Relaxed structures from a DFT study of Al(CH3)2F adsorbed on Al-terminated Ni2Al3(10-11)

They can include metastable forms and reference structures, such as a clean host or a free molecule. Learned potentials proposed many of the starting structures, and made any amorphous part.

A slab (Al61C2FH6Ni30), relaxed in rev-vdW-DF2 with the first 50 atoms held:
100
Lattice="11.7163 0 0 -5.5533 10.3166 0 0 0 27.5" pbc="T T F"
Al 5.361 1.13 6
Al 1.908 3.193 6
Al -1.546 5.256 6
Al 6.716 7.32 6
Al 3.262 9.383 6
Al 2.685 0.572 6.108
Al 8.154 1.882 6.054
Al -0.769 2.635 6.108
Al 4.7 3.946 6.054
Al 7.493 4.698 6.108
Al 1.246 6.009 6.054
Al 4.039 6.762 6.108
Al -2.208 8.072 6.054
Al 0.585 8.825 6.108
Al 6.055 10.136 6.054
Ni 9.837 0.777 7.418
Ni 6.383 2.841 7.418
Ni 2.929 4.904 7.418
Ni -0.524 6.967 7.418
Ni -3.978 9.031 7.418
Ni 7.162 0.221 7.528
Ni 3.708 2.284 7.528
Ni 0.254 4.348 7.528
Ni -3.2 6.411 7.528
Ni 5.063 8.474 7.528
Al 2.598 0.427 8.839
Al -0.856 2.49 8.839
Al 7.407 4.553 8.839
Al 3.953 6.617 8.839
Al 0.499 8.68 8.839
Al 5.391 1.179 8.892
Al 8.184 1.932 8.946
Al 1.937 3.243 8.892
Al 4.73 3.995 8.946
Al -1.517 5.306 8.892
Al 1.276 6.059 8.946
Al 6.746 7.369 8.892
Al -2.178 8.122 8.946
Al 3.292 9.433 8.892
Al 6.085 10.185 8.946
Ni 7.074 0.074 10.257
Ni 3.62 2.138 10.257
Ni 0.166 4.201 10.257
Ni -3.287 6.264 10.257
Ni 4.975 8.328 10.257
Ni 0.945 1.582 10.366
Ni 9.207 3.645 10.366
Ni 5.753 5.708 10.366
Ni 2.299 7.771 10.366
Ni -1.155 9.835 10.366
Al 8.092 1.801 11.65
Al 1.2 5.915 11.64
Al -2.258 7.995 11.646
Al 6.005 10.044 11.628
Al 2.618 0.453 11.72
Al -0.841 2.515 11.701
Al 4.646 3.846 11.681
Al 7.409 4.557 11.711
Al 3.96 6.622 11.694
Al 0.509 8.702 11.709
Al 5.417 1.22 11.788
Al 1.961 3.286 11.764
Al -1.495 5.351 11.76
Al 6.767 7.399 11.775
Al 3.316 9.474 11.765
Ni 0.828 1.39 13.149
Ni 9.126 3.474 13.168
Ni 5.649 5.536 13.183
Ni 2.192 7.593 13.162
Ni -1.255 9.669 13.238
Ni 9.884 0.865 13.251
Ni 6.391 2.924 13.337
Ni 3.003 4.977 13.278
Ni -0.471 7.037 13.255
Ni -3.941 9.095 13.258
Al 8.034 1.682 14.427
Al 7.566 4.768 14.448
Al 1.117 5.746 14.417
Al 4.082 6.883 14.427
Al -2.366 7.786 14.416
Al 5.866 9.847 14.398
Al 2.654 0.594 14.471
Al -0.713 2.675 14.465
Al 1.906 3.155 14.456
Al -1.516 5.217 14.46
Al 6.71 7.29 14.489
Al 0.618 8.831 14.464
Al 3.191 9.409 14.47
Al 5.408 1.083 14.554
Al 4.606 3.843 14.614
F 5.144 1.179 16.447
H 5.249 4.859 16.446
Al 3.614 2.19 16.583
C 4.62 4.04 16.853
H 3.805 4.562 17.381
H 5.293 3.565 17.589
C 2.752 1.852 18.312
H 2.326 0.838 18.351
H 1.928 2.561 18.492
H 3.471 1.949 19.143

A slab (Al61C2FH6Ni30), relaxed in rev-vdW-DF2 with the first 50 atoms held:
100
Lattice="11.7163 0 0 -5.5533 10.3166 0 0 0 27.5" pbc="T T F"
Al 5.361 1.13 6
Al 1.908 3.193 6
Al -1.546 5.256 6
Al 6.716 7.32 6
Al 3.262 9.383 6
Al 2.685 0.572 6.108
Al 8.154 1.882 6.054
Al -0.769 2.635 6.108
Al 4.7 3.946 6.054
Al 7.493 4.698 6.108
Al 1.246 6.009 6.054
Al 4.039 6.762 6.108
Al -2.208 8.072 6.054
Al 0.585 8.825 6.108
Al 6.055 10.136 6.054
Ni 9.837 0.777 7.418
Ni 6.383 2.841 7.418
Ni 2.929 4.904 7.418
Ni -0.524 6.967 7.418
Ni -3.978 9.031 7.418
Ni 7.162 0.221 7.528
Ni 3.708 2.284 7.528
Ni 0.254 4.348 7.528
Ni -3.2 6.411 7.528
Ni 5.063 8.474 7.528
Al 2.598 0.427 8.839
Al -0.856 2.49 8.839
Al 7.407 4.553 8.839
Al 3.953 6.617 8.839
Al 0.499 8.68 8.839
Al 5.391 1.179 8.892
Al 8.184 1.932 8.946
Al 1.937 3.243 8.892
Al 4.73 3.995 8.946
Al -1.517 5.306 8.892
Al 1.276 6.059 8.946
Al 6.746 7.369 8.892
Al -2.178 8.122 8.946
Al 3.292 9.433 8.892
Al 6.085 10.185 8.946
Ni 7.074 0.074 10.257
Ni 3.62 2.138 10.257
Ni 0.166 4.201 10.257
Ni -3.287 6.264 10.257
Ni 4.975 8.328 10.257
Ni 0.945 1.582 10.366
Ni 9.207 3.645 10.366
Ni 5.753 5.708 10.366
Ni 2.299 7.771 10.366
Ni -1.155 9.835 10.366
Al 8.103 1.796 11.646
Al 4.644 3.872 11.638
Al 1.186 5.938 11.644
Al 6.024 10.05 11.642
Al 2.607 0.437 11.706
Al 5.405 1.234 11.747
Al -0.841 2.51 11.703
Al 7.424 4.59 11.723
Al -1.483 5.346 11.747
Al 3.963 6.64 11.713
Al -2.26 7.973 11.681
Al 3.339 9.475 11.75
Al 1.958 3.285 11.778
Al 6.767 7.416 11.765
Al 0.54 8.746 11.79
Ni 0.831 1.401 13.205
Ni 9.091 3.461 13.191
Ni 5.636 5.515 13.202
Ni 2.195 7.591 13.198
Ni -1.257 9.652 13.182
Ni 9.912 0.867 13.253
Ni 6.434 2.925 13.253
Ni 2.972 4.995 13.283
Ni -0.514 7.058 13.252
Ni -3.898 9.098 13.302
Al 2.758 0.681 14.429
Al 5.426 1.049 14.426
Al 8.018 1.628 14.428
Al 4.516 3.613 14.398
Al -1.623 5.289 14.415
Al 1.056 5.766 14.42
Al 6.779 7.258 14.45
Al 3.212 9.397 14.437
Al 5.88 9.812 14.4
Al -0.735 2.735 14.45
Al 1.871 3.197 14.488
Al 7.504 4.72 14.498
Al 4.105 6.866 14.452
Al -2.278 7.954 14.656
Al 0.601 8.755 14.681
F -2.077 8.207 16.451
Al -0.359 8.608 17.159
H 4.407 0.754 17.526
H 0.13 6.058 17.481
C 0.192 6.964 18.109
C -0.622 10.308 18.127
H 5.897 0.428 18.43
H 1.232 7.043 18.466
H -0.444 6.787 18.993
H -1.214 10.155 19.046

A slab (Al61C2FH6Ni30), relaxed in rev-vdW-DF2 with the first 50 atoms held:
100
Lattice="11.7163 0 0 -5.5533 10.3166 0 0 0 27.5" pbc="T T F"
Al 5.361 1.13 6
Al 1.908 3.193 6
Al -1.546 5.256 6
Al 6.716 7.32 6
Al 3.262 9.383 6
Al 2.685 0.572 6.108
Al 8.154 1.882 6.054
Al -0.769 2.635 6.108
Al 4.7 3.946 6.054
Al 7.493 4.698 6.108
Al 1.246 6.009 6.054
Al 4.039 6.762 6.108
Al -2.208 8.072 6.054
Al 0.585 8.825 6.108
Al 6.055 10.136 6.054
Ni 9.837 0.777 7.418
Ni 6.383 2.841 7.418
Ni 2.929 4.904 7.418
Ni -0.524 6.967 7.418
Ni -3.978 9.031 7.418
Ni 7.162 0.221 7.528
Ni 3.708 2.284 7.528
Ni 0.254 4.348 7.528
Ni -3.2 6.411 7.528
Ni 5.063 8.474 7.528
Al 2.598 0.427 8.839
Al -0.856 2.49 8.839
Al 7.407 4.553 8.839
Al 3.953 6.617 8.839
Al 0.499 8.68 8.839
Al 5.391 1.179 8.892
Al 8.184 1.932 8.946
Al 1.937 3.243 8.892
Al 4.73 3.995 8.946
Al -1.517 5.306 8.892
Al 1.276 6.059 8.946
Al 6.746 7.369 8.892
Al -2.178 8.122 8.946
Al 3.292 9.433 8.892
Al 6.085 10.185 8.946
Ni 7.074 0.074 10.257
Ni 3.62 2.138 10.257
Ni 0.166 4.201 10.257
Ni -3.287 6.264 10.257
Ni 4.975 8.328 10.257
Ni 0.945 1.582 10.366
Ni 9.207 3.645 10.366
Ni 5.753 5.708 10.366
Ni 2.299 7.771 10.366
Ni -1.155 9.835 10.366
Al 8.1 1.805 11.629
Al 4.647 3.856 11.639
Al 1.212 5.939 11.626
Al 6.007 10.045 11.648
Al 2.629 0.45 11.724
Al -0.856 2.505 11.693
Al 7.431 4.582 11.718
Al 3.969 6.672 11.732
Al 6.772 7.418 11.737
Al -2.253 7.978 11.699
Al 0.494 8.677 11.743
Al 3.318 9.487 11.747
Al 5.415 1.22 11.756
Al 1.958 3.281 11.757
Al -1.47 5.353 11.773
Ni 0.849 1.42 13.146
Ni 5.637 5.543 13.141
Ni 9.056 3.411 13.221
Ni 2.988 4.968 13.222
Ni 2.173 7.578 13.232
Ni -3.937 9.1 13.244
Ni 9.912 0.875 13.264
Ni 6.43 2.933 13.254
Ni -1.262 9.638 13.252
Ni -0.494 7.094 13.519
Al 1.034 5.541 14.317
Al 5.217 1.218 14.433
Al 7.888 1.423 14.354
Al -0.664 2.774 14.417
Al 4.592 3.779 14.448
Al -1.686 5.215 14.424
Al 6.615 7.331 14.411
Al 3.433 9.286 14.418
Al 2.662 0.571 14.498
Al 2.004 3.102 14.457
Al 7.472 4.779 14.48
Al 4.026 6.726 14.522
Al 0.772 9.111 14.472
Al 5.977 9.966 14.454
Al -2.474 7.881 14.611
Al -0.5 7.178 16.18
F 0.555 8.661 16.272
H -3.126 8.699 16.615
C -2.274 8.048 16.883
H 1.148 5.61 17.455
H -2.703 7.222 17.469
H -1.674 8.696 17.549
C 0.136 6.011 17.631
H -0.53 5.151 17.792
H 0.174 6.599 18.565

A slab (Al61C2FH6Ni30), relaxed in rev-vdW-DF2 with the first 50 atoms held:
100
Lattice="11.7163 0 0 -5.5533 10.3166 0 0 0 27.5" pbc="T T F"
Al 5.361 1.13 6
Al 1.908 3.193 6
Al -1.546 5.256 6
Al 6.716 7.32 6
Al 3.262 9.383 6
Al 2.685 0.572 6.108
Al 8.154 1.882 6.054
Al -0.769 2.635 6.108
Al 4.7 3.946 6.054
Al 7.493 4.698 6.108
Al 1.246 6.009 6.054
Al 4.039 6.762 6.108
Al -2.208 8.072 6.054
Al 0.585 8.825 6.108
Al 6.055 10.136 6.054
Ni 9.837 0.777 7.418
Ni 6.383 2.841 7.418
Ni 2.929 4.904 7.418
Ni -0.524 6.967 7.418
Ni -3.978 9.031 7.418
Ni 7.162 0.221 7.528
Ni 3.708 2.284 7.528
Ni 0.254 4.348 7.528
Ni -3.2 6.411 7.528
Ni 5.063 8.474 7.528
Al 2.598 0.427 8.839
Al -0.856 2.49 8.839
Al 7.407 4.553 8.839
Al 3.953 6.617 8.839
Al 0.499 8.68 8.839
Al 5.391 1.179 8.892
Al 8.184 1.932 8.946
Al 1.937 3.243 8.892
Al 4.73 3.995 8.946
Al -1.517 5.306 8.892
Al 1.276 6.059 8.946
Al 6.746 7.369 8.892
Al -2.178 8.122 8.946
Al 3.292 9.433 8.892
Al 6.085 10.185 8.946
Ni 7.074 0.074 10.257
Ni 3.62 2.138 10.257
Ni 0.166 4.201 10.257
Ni -3.287 6.264 10.257
Ni 4.975 8.328 10.257
Ni 0.945 1.582 10.366
Ni 9.207 3.645 10.366
Ni 5.753 5.708 10.366
Ni 2.299 7.771 10.366
Ni -1.155 9.835 10.366
Al 8.102 1.801 11.646
Al 4.645 3.866 11.639
Al 1.203 5.922 11.639
Al -2.254 7.988 11.646
Al 2.606 0.441 11.71
Al -0.847 2.503 11.711
Al 7.419 4.579 11.713
Al 6.788 7.423 11.725
Al 0.515 8.703 11.712
Al 3.319 9.494 11.727
Al 6.001 10.046 11.677
Al 5.412 1.221 11.772
Al 1.959 3.279 11.776
Al -1.49 5.344 11.771
Al 3.987 6.675 11.761
Ni 0.842 1.409 13.212
Ni 9.093 3.468 13.192
Ni 5.632 5.521 13.192
Ni 2.19 7.577 13.187
Ni -1.256 9.65 13.193
Ni 9.913 0.844 13.295
Ni 6.439 2.918 13.27
Ni 2.977 4.985 13.276
Ni -0.483 7.053 13.269
Ni -3.954 9.13 13.293
Al 8.013 1.604 14.42
Al 4.539 3.657 14.419
Al 1.071 5.734 14.42
Al 6.671 7.309 14.381
Al -2.386 7.814 14.42
Al 3.273 9.337 14.384
Al 2.755 0.652 14.458
Al 5.383 1.093 14.477
Al -0.734 2.732 14.459
Al 1.896 3.179 14.482
Al 7.519 4.769 14.463
Al -1.587 5.256 14.477
Al 0.635 8.879 14.462
Al 4.04 6.769 14.587
Al 5.979 10.006 14.597
F 5.873 9.829 16.423
Al 4.906 8.268 16.88
H 2.772 9.757 17.344
H 7.173 6.997 17.353
C 6.212 7.158 17.866
C 3.325 8.951 17.852
H 2.605 8.139 18.048
H 5.79 6.163 18.083
H 6.431 7.646 18.832
H 3.658 9.345 18.828

A slab (Al61C2FH6Ni30), relaxed in rev-vdW-DF2 with the first 50 atoms held:
100
Lattice="11.7163 0 0 -5.5533 10.3166 0 0 0 27.5" pbc="T T F"
Al 5.361 1.13 6
Al 1.908 3.193 6
Al -1.546 5.256 6
Al 6.716 7.32 6
Al 3.262 9.383 6
Al 2.685 0.572 6.108
Al 8.154 1.882 6.054
Al -0.769 2.635 6.108
Al 4.7 3.946 6.054
Al 7.493 4.698 6.108
Al 1.246 6.009 6.054
Al 4.039 6.762 6.108
Al -2.208 8.072 6.054
Al 0.585 8.825 6.108
Al 6.055 10.136 6.054
Ni 9.837 0.777 7.418
Ni 6.383 2.841 7.418
Ni 2.929 4.904 7.418
Ni -0.524 6.967 7.418
Ni -3.978 9.031 7.418
Ni 7.162 0.221 7.528
Ni 3.708 2.284 7.528
Ni 0.254 4.348 7.528
Ni -3.2 6.411 7.528
Ni 5.063 8.474 7.528
Al 2.598 0.427 8.839
Al -0.856 2.49 8.839
Al 7.407 4.553 8.839
Al 3.953 6.617 8.839
Al 0.499 8.68 8.839
Al 5.391 1.179 8.892
Al 8.184 1.932 8.946
Al 1.937 3.243 8.892
Al 4.73 3.995 8.946
Al -1.517 5.306 8.892
Al 1.276 6.059 8.946
Al 6.746 7.369 8.892
Al -2.178 8.122 8.946
Al 3.292 9.433 8.892
Al 6.085 10.185 8.946
Ni 7.074 0.074 10.257
Ni 3.62 2.138 10.257
Ni 0.166 4.201 10.257
Ni -3.287 6.264 10.257
Ni 4.975 8.328 10.257
Ni 0.945 1.582 10.366
Ni 9.207 3.645 10.366
Ni 5.753 5.708 10.366
Ni 2.299 7.771 10.366
Ni -1.155 9.835 10.366
Al 4.661 3.857 11.641
Al 1.189 5.918 11.636
Al -2.261 7.993 11.639
Al 2.607 0.439 11.707
Al 8.097 1.779 11.69
Al -0.86 2.485 11.674
Al 7.411 4.562 11.706
Al 3.968 6.636 11.708
Al 0.508 8.708 11.715
Al 5.993 10.043 11.682
Al 5.408 1.227 11.779
Al 1.962 3.28 11.772
Al -1.5 5.338 11.777
Al 6.78 7.41 11.771
Al 3.325 9.483 11.753
Ni 9.891 0.872 13.233
Ni 0.858 1.413 13.182
Ni 9.094 3.476 13.181
Ni 5.633 5.533 13.18
Ni 2.172 7.568 13.161
Ni -1.262 9.644 13.188
Ni 6.506 2.904 13.323
Ni 2.994 4.969 13.27
Ni -0.499 7.044 13.267
Ni -3.963 9.163 13.314
Al -0.705 2.745 14.381
Al 4.569 3.619 14.399
Al 7.528 4.849 14.439
Al 1.077 5.722 14.404
Al 6.587 7.397 14.45
Al -2.428 7.787 14.397
Al 3.215 9.337 14.421
Al 2.794 0.675 14.45
Al 5.504 1.044 14.463
Al 1.921 3.171 14.479
Al -1.575 5.246 14.486
Al 4.035 6.801 14.476
Al 0.597 8.821 14.49
Al 5.93 10.061 14.613
Al 8.174 1.716 14.697
F 11.122 0.147 16.414
H 8.291 3.005 16.488
Al 3.721 10.293 16.725
C 8.523 1.989 16.872
H 9.443 2.198 17.456
H 7.707 1.76 17.578
C 3.572 9.642 18.569
H 4.055 8.657 18.67
H 2.519 9.526 18.87
H 9.606 0.011 19.285
